Simulation summary

rev-vdW-DF2 predicts that the band of the torsion of OH bonded to Hf (one mode per cell) at the reacting site after the step Hf-O-H* + SiH3(NiPr2) → Hf-O-SiH3* + HNiPr2 (earlier: HfCl4 binds at O-H and loses Cl as HCl, then H2O replaces the grafted group's Cl with OH, releasing HCl (three times)) on (101) surface of α-cristobalite SiO2 with 4.9 Q³ silanols/nm² (1.6 nm² cell) (remark: not checked against measurements; the product may have lower forms; less sure, as it couples to atoms that were held) has an infrared intensity I_⊥ (per cell, field perpendicular to the surface plane) of 8.8 km/mol.